{"formula": "Li2AgAu", "sg": "Fm-3m", "xc": "GGA-PBEsol", "total magnetic moment per atom [Bohr magnetons per atom]": 0.00}
{"formula": "Na3AgAu2Se3", "sg": "C2/m", "xc": "r²SCANh", "remark": "without LO-TO splitting", "top zone-centre optical mode [cm⁻¹]": 242}
{"formula": "Ca2SiTeO7", "sg": "Imma", "xc": "G0W0 with spin-orbit coupling", "calculated electronic band gap [eV]": 5.06}
{"formula": "KLaMn2O6", "sg": "Fm-3m", "xc": "r²SCAN+U", "total magnetic moment per atom [Bohr magnetons per atom]": 0.00}
{"formula": "FeN", "sg": "F-43m", "xc": "r2SCAN meta-GGA", "largest atomic magnetic moment [μB]": 3.18, "spontaneous magnetization [T]": 0.00, "energy change from FM to the most stable non-FM ordering [meV per magnetic atom]": -261}
{"formula": "Ti4RuOs3", "sg": "Im-3m", "xc": "r2SCAN meta-GGA", "shear modulus of elasticity [GPa]": 140, "Young's modulus [GPa]": 354}
{"formula": "LaMg11Zn", "sg": "C2/m", "xc": "r2SCAN meta-GGA", "shear modulus of elasticity [GPa]": 32, "Young's modulus [GPa]": 77}
{"formula": "Ho2HfO2N2", "sg": "Pbam", "xc": "r2SCAN meta-GGA", "cell volume per atom [Å3/atom]": 12.9}
{"formula": "CoSn3F3", "sg": "R3m", "xc": "r²SCAN+rVV10", "calculated density [g/cm³]": 6.49, "cohesive energy [eV/atom]": 4.10}
{"formula": "TaOBr3", "sg": "P2_1/m", "xc": "r2SCAN meta-GGA", "cell volume per atom [Å3/atom]": 34.2}
{"formula": "Si2As11", "sg": "P2/m", "case": "gap: HSE06, wavelength: 589, thickness: 500", "xc": "r²SCAN with independent particles and HSE06's gap, at long wavelengths", "index of refraction n(λ → ∞) at the independent-particle level": 3.66, "Δn(ω→0) in the IPA": 0.510}
{"formula": "MgNi2Sb", "sg": "Fm-3m", "xc": "GGA-PBEsol", "K_0 [GPa]": 127}